Formula, Symmetry, Functional, Result
LaSnI5, Cmcm, r2SCAN+rVV10, density 4.84 g/cm³; energy above competing phases 91 meV/atom; cohesive energy 3.28 eV/atom
Bi3O2S2Cl, No. 107, r2SCAN+rVV10, density 7.55 g/cm³; cohesive energy 3.66 eV/atom